DFT results

Q: What does r2SCAN give for LiSi₆As₃ (space group Cc, #9) (temperature: 300, grain: 50)?
A: The lattice contribution to the c-axis thermal conductivity at 300 K from Boltzmann transport theory at the r2SCAN level is 15.10 W m⁻¹ K⁻¹ and the proportion of κ_lat remaining with grain-boundary scattering in 50 nm grains at 300 K (r²SCAN meta-GGA) is 28 %.

Task: estimate the r2SCAN result for Li₄MgWN₄ (space group Pmmn, #59) (temperature: 300).
Answer: lattice contribution to the c-axis thermal conductivity at 300 K from Boltzmann transport theory at the r2SCAN level 7.91 W m⁻¹ K⁻¹

Q: What does r2SCAN give for SrBeF₄ (space group P2₁/c, #14) (temperature: 300)?
A: The lattice contribution to the c-axis thermal conductivity at 300 K from Boltzmann transport theory at the r2SCAN level is 1.24 W m⁻¹ K⁻¹.

Task: estimate the r2SCAN result for α-MgH₂.
Answer: lattice contribution to the c-axis thermal conductivity at 300 K from Boltzmann transport theory at the r2SCAN level 47.70 W m⁻¹ K⁻¹

Q: What does r2SCAN give for omeiite (OsAs₂) (space group Pnnm, #58) (temperature: 300)?
A: The lattice contribution to the c-axis thermal conductivity at 300 K from Boltzmann transport theory at the r2SCAN level is 30.99 W m⁻¹ K⁻¹.

Task: estimate the r2SCAN result for Li₂WO₄ (space group R3̄, #148) (temperature: 300).
Answer: lattice contribution to the c-axis thermal conductivity at 300 K from Boltzmann transport theory at the r2SCAN level 3.94 W m⁻¹ K⁻¹

Task: estimate the r2SCAN result for LiCdVO₄ (space group Cmcm, #63) (temperature: 300).
Answer: lattice contribution to the c-axis thermal conductivity at 300 K from Boltzmann transport theory at the r2SCAN level 6.19 W m⁻¹ K⁻¹

Q: What does r2SCAN give for LiZnVO₄ (space group Cmcm, #63) (temperature: 300)?
A: The lattice contribution to the c-axis thermal conductivity at 300 K from Boltzmann transport theory at the r2SCAN level is 4.55 W m⁻¹ K⁻¹.

Q: What does r²SCAN+rVV10 give for CsAgCdSe₂ (space group P2₁/c, #14) (temperature: 300)?
A: The lattice contribution to the c-axis thermal conductivity at 300 K from Boltzmann transport theory at the r2SCAN level is 0.53 W m⁻¹ K⁻¹.

Q: What does r2SCAN give for NaCdVO₄ (space group Cmcm, #63) (temperature: 300)?
A: The lattice contribution to the c-axis thermal conductivity at 300 K from Boltzmann transport theory at the r2SCAN level is 2.79 W m⁻¹ K⁻¹.

Task: estimate the r2SCAN result for BN (space group F4̄3m, #216) (temperature: 300).
Answer: lattice contribution to the c-axis thermal conductivity at 300 K from Boltzmann transport theory at the r2SCAN level 850.32 W m⁻¹ K⁻¹
Experimentally, BN (F-43m) has a thermal conductivity of 7.4 W/(cm K) (zinc blende, 300 K, highest experimentally achieved).

Task: estimate the r2SCAN result for YVO4 (space group I41/amd) (temperature: 300).
Answer: lattice contribution to the c-axis thermal conductivity at 300 K from Boltzmann transport theory at the r2SCAN level 11.45 W m⁻¹ K⁻¹
In the lab, it shows a thermal conductivity of 9.5 W/(m K) (single crystal, along c, undoped, approximate literature average).

Task: estimate the r2SCAN result for Sm₃Ga₅HfO₁₄ (space group P3, #143) (temperature: 300).
Answer: lattice contribution to the c-axis thermal conductivity at 300 K from Boltzmann transport theory at the r2SCAN level 1.77 W m⁻¹ K⁻¹

Task: estimate the r2SCAN result for Ba₂AlTaO₆ (space group Fm3̄m, #225) (temperature: 300).
Answer: lattice contribution to the c-axis thermal conductivity at 300 K from Boltzmann transport theory at the r2SCAN level 8.90 W m⁻¹ K⁻¹

Task: estimate the r²SCAN+rVV10 result for TaOCl₂ (space group C2/m, #12) (temperature: 300).
Answer: lattice contribution to the c-axis thermal conductivity at 300 K from Boltzmann transport theory at the r2SCAN level 14.49 W m⁻¹ K⁻¹

Task: estimate the r2SCAN result for La3HoO4Te2 (space group Amm2) (temperature: 300).
Answer: lattice contribution to the c-axis thermal conductivity at 300 K from Boltzmann transport theory at the r2SCAN level 1.86 W m⁻¹ K⁻¹